With rVV10, we obtain for MgAcSiBr in R-3m (at the lattice parameters of MgAcGeBr) a calculated energy band gap of 0.89 eV.

Calculations on Ga3AlAsSb2P in Pm with r²SCAN yield a V/N of 25.0 A^3/atom.